La2FeMoCu2Al10 in C2 by MGGAC (remark: doubtful) -> maximum spin magnetic moment on a single atom 1.928 Bohr magnetons
ErPd2In in Fm-3m, neutral In-on-Pd antisite, 32-atom cell by PBEsol (remark: doubtful) -> M_tot per cell 21.11 Bohr magnetons